DFT results

formula	system	functional	remark	result
O$_{2}$ adsorbed on silanol-terminated α-quartz SiO$_{2}$(0001), 9.7 geminal Si–OH nm⁻²	adsorbed as the whole molecule, 0.70 per square nanometre	rev-vdW-DF2//r2SCAN+rVV10	the same calculation in r2SCAN+rVV10 missed its lab check	electronic adsorption energy ΔE$_{ads}$, exothermic negative -0.10 eV
Hacac* on Ru(10$\bar{1}$1)	Hacac: acetylacetone (enol)	rev-vdW-DF2	this method missed its lab check	adsorbate binding energy (negative = attractive) -2.14 eV; formation energy (gas-phase references: CH$_{4}$, H$_{2}$O, H$_{2}$) 3.16 eV
In(NMe2)3 adsorbed on hydroxylated α-Al2O3(0001), with 15.3 bridging OH per nm²	adsorbed as the whole molecule, 0.73 per square nanometre	RPBE-D3//r2SCAN+rVV10	not checked against measurements; counts from the monomer, though the vapour can be largely dimers	electronic adsorption energy ΔE$_{ads}$, exothermic negative -2.22 eV
GaMe3 adsorbed on amorphous HfO2 with 6.7 F per nm²	coverage 0.84 per nm², intact	RPBE-D3//r2SCAN+rVV10	not checked against measurements; one small patch, and a learned potential made the glass; the surface is metastable, as it has a lower form	electronic adsorption energy ΔE$_{ads}$, exothermic negative -0.90 eV
fluorine adatom on chlorine-terminated silicon (100)-(2×1) with one chlorine atom on each dimer atom	surface coverage 0.85 /nm²	ωB97M-V//r2SCAN+rVV10	not checked against measurements; a bond of the surface opens	electronic adsorption energy ΔE$_{ads}$, exothermic negative -3.69 eV; binding energy relative to ½ F$_{2}$ (negative = more stable than ½ F$_{2}$) -2.88 eV
ClF3 adsorbed on β-Si3N4(0001) with 6.0 NH2 and 6.0 NH per nm²	coverage 0.67 per nm², intact	RPBE-D3//r2SCAN+rVV10	not checked against measurements; at best metastable, as a reacted form is lower in r2SCAN+rVV10	electronic adsorption energy ΔE$_{ads}$, exothermic negative -1.36 eV
AlMe3 adsorbed on 4H-SiC(000-1), with one H on each top C atom	adsorbed as the whole molecule, 1.02 per square nanometre	r2SCAN+rVV10	not checked against measurements; counts from the monomer, though the vapour can be largely dimers	electronic adsorption energy ΔE$_{ads}$, exothermic negative -0.45 eV
MoHCp(CO)3 adsorbed on Mo(110)	-	r2SCAN+rVV10//rev-vdW-DF2	the same calculation in rev-vdW-DF2 missed its lab check; some starts fell apart, so it may be short-lived	adsorbate binding energy (negative = attractive) -5.98 eV; E$_{form}$ using solid Mo and CH$_{4}$, H$_{2}$O and H$_{2}$ gases as references 6.92 eV